DFT results

MS-B86bl run on cubic V-Ru compound VRu3 (Pm-3m) finished: cell volume per atom = 13.4 A^3/atom
rev-vdW-DF2 run on rhombohedral Te2Se (R3m), -1.2% biaxial strain in the (0001) plane finished: strain energy per atom = 2.039 meV per atom, avg. in-plane stress (+ = tension) = -0.874 GPa